Simulation summary

a-SiO2 (normal density, bond-switching model), one CH4 molecule, bottleneck of one cell, ring = 7 Si + 7 O, d(bottleneck center–nearest atom) = 2.29 Å in the unperturbed host, guest–host d_min = 2.18 Å for H···O by PBE0-D3(BJ) on r²SCAN+rVV10 geometries (remark: not checked against measurements; the glass is a bond-switching model) => percolation barrier for permeation through the glass, measured from the free gas 1.29 eV, diffusion barrier (highest point on the lowest-barrier path through the glass, relative to the lowest-energy site) 1.63 eV